Si: silicon with 2 Si and 1 Sn added, structure 136142 / PBEsol / energy relative to the initial configuration: -1.94 eV